Task: estimate the DD-r2SCANH result for Va_Cl^{×} in orthorhombic PdRb2F2Cl2 (Pmm2) (28-atom host supercell) (remark: doubtful).
Answer: theoretical widest DOS gap near the Fermi level E_F 5.128 eV

Task: estimate the hybrid DFT (HSE06) result for As_S (next to 1 Sn and 2 Ti) in a sheet of SnTi2Hf2S10 (sublattice concentration 1/30).
Answer: theoretical widest DOS gap near the Fermi level E_F 0.710 eV and theoretical gap between the highest occupied and lowest unoccupied levels 0.000 eV

Task: estimate the DD-PBE0 result for Pt_Hf in tetragonal HfSrO3 (25% Pt doping).
Answer: theoretical widest DOS gap near the Fermi level E_F 4.371 eV and theoretical gap between the highest occupied and lowest unoccupied levels 4.371 eV
Experimentally, undoped HfSrO3 (cubic perovskite, Pm-3m) has a band gap of 6.1 eV.

Task: estimate the DFT (r2SCAN) result for S_i^{×} in cubic MgS (F-43m) (54-atom host supercell).
Answer: theoretical widest DOS gap near the Fermi level E_F 3.285 eV and theoretical gap between the highest occupied and lowest unoccupied levels 3.285 eV

Q: What does HISS+SOC give for S_O (site 1 of 3) in monoclinic ScLaGeO5 (C2/c) (3.33% S doping)?
A: The theoretical widest DOS gap near the Fermi level E_F is 4.730 eV and the theoretical gap between the highest occupied and lowest unoccupied levels is 4.730 eV.

Task: estimate the DD-r2SCANH result for Zn_Li in hexagonal BaLiSb (P6_3/mmc) (sublattice concentration 1/8) (remark: doubtful).
Answer: theoretical widest DOS gap near the Fermi level E_F 0.888 eV, total spin magnetic moment of the cell 0.500 μ_B and largest atomic spin magnetic moment 0.007 μ_B

Q: What does r2SCAN50 give for Se_S in trigonal Ba2SH2 (P-3m1) (sublattice concentration 1/6)?
A: The theoretical widest DOS gap near the Fermi level E_F is 5.334 eV and the theoretical gap between the highest occupied and lowest unoccupied levels is 5.334 eV.

Q: What does hybrid DFT (HSE06) give for H_i^{×} in trigonal PdCaSeO6 (P312) (27-atom host supercell)?
A: The theoretical widest DOS gap near the Fermi level E_F is 2.354 eV, the theoretical gap between the highest occupied and lowest unoccupied levels is 2.354 eV, the total spin magnetic moment of the cell is 1 μ_B and the largest atomic spin magnetic moment is 0.602 μ_B.

Q: What does DFT (r2SCAN) give for Ge substituting for Si (site 2 of 3) in ZnSi3O7 (Cc) (1 in 12)?
A: The theoretical widest DOS gap near the Fermi level E_F is 4.661 eV and the theoretical gap between the highest occupied and lowest unoccupied levels is 4.661 eV.

Task: estimate the r2SCAN+D3(BJ) result for Va_O^{×} in rhombohedral NbTlBa2O6 (R-3) (30-atom host supercell).
Answer: theoretical widest DOS gap near the Fermi level E_F 2.294 eV and theoretical gap between the highest occupied and lowest unoccupied levels 2.294 eV

Q: What does r2SCAN-L give for K substituting for Rb in RbPO3 (P21/c) (1 in 8)?
A: The theoretical widest DOS gap near the Fermi level E_F is 5.486 eV and the theoretical gap between the highest occupied and lowest unoccupied levels is 5.486 eV.

Q: What does DD-RSH-CAM give for La_Ba (6-fold site) in rhombohedral HfBa4O6 (R-3c) (sublattice concentration 1/16) (remark: doubtful: the cells may be in different spin or electronic states, so their differences needn't come from the stated change)?
A: The theoretical widest DOS gap near the Fermi level E_F is 4.809 eV.

Task: estimate the WC result for monazite-type CaSeO4 (P2_1/c).
Answer: theoretical widest DOS gap near the Fermi level E_F 3.519 eV and theoretical gap between the highest occupied and lowest unoccupied levels 3.519 eV

Q: What does HISS give for Va_Te^{×} (site 6 of 6) in trigonal ZnHgCdTe3 (P3m1) (36-atom host supercell)?
A: The theoretical widest DOS gap near the Fermi level E_F is 1.022 eV and the theoretical gap between the highest occupied and lowest unoccupied levels is 1.022 eV.

Q: What does HSE06+D3(BJ) give for Ti substituting for Y (9-fold site) in Y2I3 (C2/m) (1 in 12)?
A: The theoretical widest DOS gap near the Fermi level E_F is 0.884 eV, the theoretical gap between the highest occupied and lowest unoccupied levels is 0.884 eV, the total spin magnetic moment of the cell is 1 μ_B and the largest atomic spin magnetic moment is 1.678 μ_B.

Q: What does DFT (LDA) give for Rb2SnAs2 (Ibam)?
A: The theoretical widest DOS gap near the Fermi level E_F is 0.522 eV and the theoretical gap between the highest occupied and lowest unoccupied levels is 0.522 eV.